{"compound": "Rb2C6O4Br2·2H2O", "space_group": "P21/c", "method": "r²SCAN+rVV10", "ΔE_f [eV atom⁻¹]": -0.88}
{"compound": "Na3U4O12", "space_group": "R-3", "method": "HSE", "largest absolute integrated magnetization in any U atomic sphere [μ_B]": 0.89}